Calculated properties

compound & system & theory & average length of the stretching bonds [Å] \\
\hline
α-cristobalite SiO2(101) surface with 4.9 single silanol groups per nm² & band of the O-H stretch of weakly hydrogen-bonded OH bonded to Si (the higher in wavenumber of 2 such; 2 modes per cell) at the reacting site before the step O-SiMe3* + Al2Me6 → O-Al2Me5* + SiMe4 (earlier: SiMe3(NMe2) binds at O-H and loses NMe2 as HNMe2), in-plane cell area of 1.6 nm² & PBEsol & 0.980 \\